{"compound": "decomposition of adsorbed Rh(acac)2 to adsorbed Rh(acac) and adsorbed acetylacetonate on Rh(100)", "system": "acac: acetylacetonate", "method": "rev-vdW-DF2", "remark": "this method puts whole depositions too far uphill", "ΔE_rxn (species adsorbed separately) [eV]": -0.18}
{"compound": "a single W adatom on Ta(110) with Ag in a quarter of its top layer", "method": "r²SCAN+rVV10", "remark": "the added element's arrangement is assumed", "nearest-neighbor Ta distance at the lowest-energy site [Å]": 2.40, "vertical adatom height in the most favourable adsorption site, referenced to the clean surface's outermost atom [Å]": 1.43, "Bader charge in the most favourable adsorption site [e]": -0.47, "adatom local spin magnetic moment, magnitude, by Hirshfeld analysis at the energetically most favourable site [Bohr magnetons]": 0.00}
{"compound": "gallium monophosphide", "system": "Si–Si complex (Si_{Ga}–Si_{Ga}), charge +1, C2v symmetry, local vibrational mode: the 3rd highest of 6, shared by the defect's Si and Si", "method": "r2SCAN meta-GGA", "remark": "a nearby empty level may soften the modes too much", "ω_harm [cm⁻¹]": 447, "harmonic mode frequency ω (64-site supercell, Brillouin zone sampled at one point) [cm⁻¹]": 452, "harmonic frequency with ³⁰Si replacing ²⁸Si at both Si sites of the defect [cm⁻¹]": 439}
{"compound": "In_Hf defect near the interface between amorphous HfO2 and the amorphous InGa3Zn2O8 beneath it", "system": "z = 1.8 Å into a-HfO2 (z = 0 at interface 1), bonding neighbors: 6 O", "method": "TASK", "remark": "one site in one model; involves a charge at which the stack's own anions bond to each other; the same calculation in HSE06 missed its lab check", "thermodynamic transition level ε(+1/-1) relative to the valence band maximum of amorphous InGa3Zn2O8 [eV]": 0.67}
{"compound": "gaseous Ni(O2CH)2", "system": "name: bis(formato)nickel", "method": "CCSD(T)//ωB97X-D3(BJ)", "remark": "not checked against measurements; a ground state's spin is unsure; spin-contaminated", "IP_ad [eV]": 9.77}
{"compound": "InGaZnO4 (amorphous, surface OH: 6.9 nm⁻²)", "system": "gain peak (mostly the Si-H stretch of SiH2 bonded to two O) in the infrared difference spectrum (after less before, reacting groups only, field normal to the surface, 20 cm-1 line width) of the step O-SiH2(NHtBu)* + H2O → O-SiH2(OH)* + tBuNH2 (earlier: SiH2(NHtBu)2 binds at O-H and loses NHtBu as tBuNH2), cell area 1.2 nm²", "method": "r²SCAN+rVV10", "remark": "not checked against measurements; one small patch, and a learned potential made the glass; the product may have lower forms", "IR intensity gained per cell (single-line equivalent at equal height) [km/mol]": 23}
{"compound": "reaction HfHCpN* → HfCpN* + H* on Hf/N-terminated HfN(100)", "method": "optB88-vdW//rev-vdW-DF2", "remark": "the same calculation in rev-vdW-DF2 missed its lab check", "forward barrier E_a,fwd, referenced to the adsorbed reactant [eV]": 1.28}
{"compound": "non-crystalline In-Zn oxide of metal composition In:Zn = 5:1", "system": "11 O atoms (those within 4 Å of the defect) at interstitial H (charge -1; as H on metal; nearest metals Zn at 1.7 Å, In at 1.9 Å, In at 2.3 Å, In at 3.1 Å and In at 3.4 Å)", "method": "r2SCAN meta-GGA", "remark": "not checked against measurements; a learned potential made the glass; usually not the lowest form at this charge; without the cell's charged background, about 0.2 eV higher per unit of positive charge", "initial-state ⟨E_B(defect) − E_B(no defect)⟩ for the O 1s level of the same atoms [eV]": -0.09}
{"compound": "CO adsorbed on Al-terminated NiAl(100)", "method": "RPBE//rev-vdW-DF2", "remark": "the same calculation in rev-vdW-DF2 missed its lab check on binding energies", "harmonic ΔG_ads at 200 °C, 10 Pa [eV]": 0.13, "harmonic ΔG_ads at 300 °C, 10 Pa [eV]": 0.39, "harmonic ΔG_ads at 400 °C, 10 Pa [eV]": 0.65}
{"compound": "amorphous Ga-Zn oxide (Ga:Zn = 1:5)", "system": "O atom (neighbours Zn at 1.95 Å (which has 4 O), Zn at 1.97 Å (4 O), Zn at 2.01 Å (4 O), Ga at 2.05 Å (3 O); 2.4 Å from the defect) at an O vacancy holding one H (charge -1; as H on metal; the missing O was bonded to 2 Ga and 1 Zn; nearest metals Ga at 1.4 Å, Ga at 1.6 Å, Zn at 1.7 Å, Zn at 3.2 Å and Zn at 3.3 Å)", "method": "HSE06 on r²SCAN geometries", "remark": "such values missed their lab check; a learned potential made the glass; it may ionize in a larger cell; metals trap two of the electrons, and in HSE06 such forms are almost never as stable as charge +1", "nuclear quadrupole coupling constant C_Q of ¹⁷O [MHz]": -2.57, "asymmetry parameter η of the electric field gradient tensor": 0.33}
{"compound": "extra O atom at an interstitial site near the amorphous HfO2/amorphous InGaZnO4 interface", "system": "d = 3.8 Å from interface 1 into the a-HfO2, bonded to 3 Hf (charge +2), bonded to 1 Ga, 2 Hf and 1 In (charge -2)", "method": "HSE06 hybrid DFT", "remark": "one site in one model; the defect moves or rebonds away from this site; not converged with the cell's size; this method missed its lab check", "effective correlation energy U_eff at charge state +1 [eV]": -0.95}
{"compound": "an In vacancy near the interface of HfO2 on In-terminated InAs(001)", "system": "0.2 Å into the InAs from interface 2, the lower cation-terminated (001) face of InAs against HfO2, at a site bonded to 2 As + 3 O, Fermi level at the VBM of InAs, against tetragonal In", "method": "HSE06 hybrid DFT", "remark": "one site in one model; includes a wider rearrangement of the stack; the defect moves or rebonds away from this site; a hybrid's energy for a metal is a doubtful reference; not checked against measurements", "defect formation energy in charge state -1 [eV]": 2.60, "defect formation energy in charge state -2 [eV]": 3.28}
{"compound": "the reaction NH2* → NH* + H* on Ir(100)", "method": "harmonic transition-state theory on rev-vdW-DF2", "remark": "this method missed its lab check on barriers", "log10 k_f(200 °C) in s⁻¹": 2.4, "log10 k_f(300 °C) in s⁻¹": 4.4, "log10 k_f(400 °C) in s⁻¹": 5.7, "log10 of the reverse reaction rate per site in s⁻¹ at unit coverages and 300 °C": 4.1}
{"compound": "amorphous In-Ga oxide (In:Ga = 1:2)", "system": "O atom (bonded to 2 In and 2 Ga; 3.32 Å from the defect) at interstitial H (charge -1; as a hydroxyl; nearest metals Ga at 2.5 Å, Ga at 2.6 Å, In at 2.9 Å, In at 3.1 Å and Ga at 3.3 Å)", "method": "r2SCAN meta-GGA", "remark": "not checked against measurements; a learned potential made the glass; it may ionize in a larger cell; metals trap two of the electrons, and in HSE06 such forms are almost never as stable as charge +1; without the cell's charged background, about 0.2 eV higher per unit of positive charge; with the core hole its sign may differ", "initial-state oxygen 1s core-electron binding energy minus its mean value in the film without defects [eV]": 0.08, "defect-induced initial-state shift in the O 1s binding energy of the same atom [eV]": 0.04}
{"compound": "corundum (aluminium oxide)", "system": "Mg–Zr complex (Mg_{Al}–Zr_{Al}), charge +1, spin 1/2, about C1 symmetry, nucleus: Al with 6 O at 1.85 to 1.95 Å, 3.28 Å from the atom with the most spin", "method": "r²SCAN on HSE06 geometries", "remark": "the sign means little, as η is near 1", "aluminum-27 nuclear quadrupole coupling eQV_zz/h [MHz]": 1.84}
{"compound": "aluminium arsenide", "system": "C–Si complex (C_{As}–Si_{Al}), charge 0, C3v symmetry, local vibrational mode: the highest of 5 found about its light atoms, mainly a stretch of Si-C", "method": "r2SCAN meta-GGA", "remark": "further local modes may be missing", "change in harmonic wavenumber when the defect's silicon-28 atom is replaced by silicon-30 [cm⁻¹]": -3.2, "harmonic isotopic shift Δν relative to ¹²C on ¹³C labeling of the defect's C atom [cm⁻¹]": -20.7}
{"compound": "single layer of SnS-type SnSiSSe with Si and S in the upper sublayer and Sn and Se in the lower sublayer", "system": "diagonal-polar structure, own optimized cell", "method": "r²SCAN+rVV10", "remark": "not checked against measurements; the gap closes away from the polar form, so it's sensitive to the k-mesh", "total energy with respect to the polar structure [meV per 4-atom cell]": 161.83}
{"compound": "amorphous mixed oxide of indium, gallium and zinc in the atomic proportions 10:1:1", "system": "O atom (bonded to 2 In and 1 Ga; 2.96 Å from the defect) at an O vacancy holding two H (charge 0; as two H on metals; the missing O was bonded to 2 In and 1 Ga; nearest metals In at 1.8 Å, In at 2.1 Å, Ga at 2.9 Å, In at 3.2 Å and In at 3.5 Å)", "method": "HSE06 on r²SCAN geometries", "remark": "such values missed their lab check; a learned potential made the glass", "nuclear quadrupole coupling constant C_Q of ¹⁷O [MHz]": 5.55}
{"compound": "monoclinic hafnium dioxide", "system": "In–Nb complex (In_{Hf}–Nb_{Hf}), lowest-energy configuration for each charge state", "method": "HSEsol", "remark": "not checked against measurements", "lowest principal value of the force dipole tensor at defect charge q = 0 (positive when it dilates the crystal) [eV]": -3.3, "P_2 (q = 0), elastic dipole tensor eigenvalue with P_1 ≤ P_2 ≤ P_3 (positive for expansion) [eV]": -1.3, "maximum eigenvalue of the elastic dipole tensor P_ij for q = 0 (positive = expansive) [eV]": 0.8}
{"compound": "Mg-Zr co-doped h-BN-like AlN (16.7% Mg, 16.7% Zr of cation sites), constrained to be planar", "system": "lattice-matched in plane to wurtzite (0001), biaxially strained by +2%, one SQS supercell (Al32Mg8Zr8N48)", "method": "DFT-LDA", "remark": "not checked against measurements", "a-axis lattice constant [Å]": 3.291, "lattice parameter c [Å]": 4.384}
{"compound": "4H-SiC", "space_group": "P63mc", "system": "S on C's site next to Ti on Si's site, 4H polytype, charge 0, spin 1, on the quasi-cubic site of C and the quasi-cubic site of Si, about C3v symmetry, nucleus: Si with 3 C at 1.84 to 1.86 Å and 1 S at 2.16 Å, 3.73 Å from the atom with the most spin, mean of 3 alike", "method": "HSE06 hybrid DFT", "remark": "the isotropic part lacks core polarization", "smallest-magnitude principal value of the ²⁹Si hyperfine tensor [MHz]": -22.0, "intermediate-magnitude principal value of the ²⁹Si hyperfine tensor [MHz]": -22.2, "largest-magnitude principal value of the ²⁹Si hyperfine tensor [MHz]": -27.2}
{"compound": "SiBr3* → SiBr2* + Br* on the Si-terminated Mo5Si3(110) surface", "method": "r²SCAN+rVV10//rev-vdW-DF2", "remark": "the same calculation in rev-vdW-DF2 missed its lab check; further bonds break past the saddle", "forward barrier E_a,fwd, referenced to the adsorbed reactant [eV]": 0.18}
{"compound": "saddle point for the gas-phase Zr(OH)2Cl2 + H2O → Zr(OH)3Cl + HCl protonolysis reaction", "system": "reaction path with spin multiplicity 1", "method": "ωB97X-D3(BJ)", "interatomic distance R(Zr-Cl) of the cleaving bond [Å]": 2.89, "breaking-bond Zr-Cl MBO": 0.33, "interatomic distance R(H-O) of the cleaving bond [Å]": 1.44, "breaking-bond H-O MBO": 0.19, "bond-forming Zr···O distance [Å]": 2.05, "Mayer bond order of the forming Zr-O bond": 0.70}
{"compound": "gallium mononitride", "system": "Mn–Sc complex (Mn_{Ga}–Sc_{Ga}), charge +1, spin 3/2, about Cs symmetry, nucleus: Mn with 4 N at 1.85 to 1.96 Å, part of the defect and with the most spin", "method": "DD-PBE0 on HSE06 geometries", "Voronoi spin population of the atom [electrons]": 2.954}
{"compound": "ditantalum silicide", "space_group": "I4/mcm, No. 140", "system": "freestanding 0.73-nm-thick (110)-oriented thin film, slab of 7 atomic planes cleaved to leave Ta 0.75 Å above the underlying Si plane on each face, conduction along [1-1-1] at 300 K", "method": "PBEsol + non-self-consistent spin-orbit coupling on rescaled r²SCAN geometries", "remark": "not checked against measurements", "ballistic Landauer conductance per width [G₀/nm]": 4.43, "ballistic conductance per unit area [×10¹⁵ S/m²]": 0.475, "specific ballistic conductance (G/A) divided by its bulk value": 1.61, "ratio of electrical conductivity to that of the bulk for a common constant relaxation time": 1.58}
{"compound": "heterobilayer with HfS2 on top of polar CuInP2Se6", "system": "√3×√3 HfS2 on the Cu-free side of the 1×1 polar layer, rotated 30°, polar layer strained to match and polarized away from the interface", "method": "optB86b-vdW", "remark": "not checked against measurements; sensitive to the choice of valence shells", "interlayer binding energy [meV/Å^2]": 22.10, "distance from the top atomic plane of the lower layer to the bottom atomic plane of the upper layer [Å]": 3.080}
{"compound": "(101) face of α-cristobalite (SiO2) bearing 4.9 single silanols (≡Si–OH) per square nanometre", "system": "reaction O-SiH2I* + N2O → O-SiHI(OH)* + N2 (oxidant's insertion; following O-H* + SiH2I2 → O-SiH2I* + HI; the grafted Si is bonded to one O of the surface), 1.63 nm² supercell", "method": "transition-state theory on r²SCAN+rVV10", "remark": "not checked against measurements", "log10 of the gas-surface reaction rate per available site (s⁻¹) at a reactant partial pressure of 1 Torr and 100 °C": -17.3, "log10 of the gas-surface reaction rate per available site (s⁻¹) at a reactant partial pressure of 1 Torr and 200 °C": -13.0, "log10 of the gas-surface reaction rate per available site (s⁻¹) at a reactant partial pressure of 1 Torr and 300 °C": -10.1, "log10 of the gas-surface reaction rate per available site (s⁻¹) at a reactant partial pressure of 1 Torr and 400 °C": -8.0, "lg(k/s⁻¹) for passage over the barrier from the adsorbed state at 100 °C": -11.8, "lg(k/s⁻¹) for passage over the barrier from the adsorbed state at 200 °C": -6.7}
{"compound": "dissociation of adsorbed NH3 into adsorbed NH2 and H on Mo(110) at an EtCp precoverage of 2.3 nm⁻²", "system": "surface cell area 1.75 nm²", "method": "r²SCAN+rVV10//rev-vdW-DF2", "remark": "the same calculation in rev-vdW-DF2 missed its lab check on clean surfaces' barriers", "forward barrier E_a,fwd, referenced to the adsorbed reactant [eV]": 0.64, "reverse E_a relative to isolated adsorbed products [eV]": 1.90}
{"compound": "hydroxylated rutile SnO2(110) (OH_t 4.7 nm⁻², OH_br 4.7 nm⁻²)", "system": "Sn atom (in C4H12N2Sn; bonded to 2 N, and to 2 O of the surface) of the adsorbed product of the step O-H* + O-Sn(NMe2)3* → (O)2Sn(NMe2)2* + HNMe2 (earlier: Sn(NMe2)4 binds at O-H and loses NMe2 as HNMe2), θ = 0.78 nm⁻²", "method": "r²SCAN on r²SCAN+rVV10 geometries", "remark": "the product may have lower forms", "Bader charge on Sn in the ground state [e]": 2.21, "Q_Bader of Sn (final state, incl. core-hole charge) [e]": 2.44, "adsorbate Bader electron gain in the core-hole state (overstates charge transfer)": 0.36}
{"compound": "beta-trisilicon tetranitride", "system": "P–P complex (P_{Si}–P_{Si}), net spin moment: 1 μB for charge +1, 0 μB for charge 0, metastable defect configuration for charge +1", "method": "DD-r²SCAN", "remark": "it has rearranged away from the named sites; one charge is never the lowest (negative U)", "offset ΔQ of the potential energy curve minima for charge states +1 and 0 [amu^½ Å]": 2.16, "ΔR_max between charge states +1 and 0 [Å]": 0.36}
{"compound": "[Sr(C2H4NO2)(OH)(H2O)6] (solvent: water)", "system": "distorted dodecahedral, singlet, ligand bound by 1 carboxyl O; ligand, in any protonation state: glycinate", "method": "B3LYP-D4/C-PCM with no outer waters", "length of the O–H bond to the most positive H atom [Å]": 0.969, "zero-point vibrational energy [kJ/mol]": 585.4, "Sr coordination number": 8}
{"compound": "hafnium zirconate", "space_group": "Pc, No. 7", "system": "N–Y complex (N_{O}–Y_{Hf}), polar orthorhombic phase, Hf and Zr in alternate (001) planes, charge +3, spin 1/2, on the O site with 2 Hf and 1 Zr at a mean 2.11 Å, about C1 symmetry, nucleus: O with 1 N at 1.35 Å, 1 Hf at 2.23 Å, 1 Zr at 2.34 Å and 1 Y at 2.45 Å, 1.35 Å from the atom with the most spin", "method": "r²SCAN on HSE06 geometries", "nuclear quadrupole coupling constant of ¹⁷O [MHz]": -12.1, "Voronoi spin population of the atom [electrons]": 0.130}